Calculated properties

## YAuO2 (space group R-3m), neutral vacancy on the Au sublattice (V_Au), pure-element reservoirs, 28-atom supercell
MACE-MPA-0 (machine-learned potential) results
defect formation energy: 0.46 eV

## FeAsO4 (space group C2), neutral As-on-Fe antisite, 24-atom cell, from the pure elements
r2SCAN results
defect formation energy: 2.10 eV

## TaMn4Ga (space group F-43m), neutral vacancy on the Ga sublattice (V_Ga), pure-element reservoirs, 24-atom supercell
PBEsol results
defect formation energy: 3.30 eV

## MgLaPtGe2 (space group I-4m2), neutral La on the Mg site (La_Mg), pure-element reservoirs, 25-atom supercell
vdW-DF3-opt2 results
remark: doubtful: it includes the strain energy of another functional's geometry
defect formation energy: 0.98 eV